Computed values

La$_7$Rh$_2$Ge$_2$ (Imm2, #44) | r2SCAN meta-GGA | enthalpy of formation -0.68 eV atom⁻¹
TiGa2Al (I4/mmm) | r2SCAN meta-GGA | enthalpy of formation -0.39 eV atom⁻¹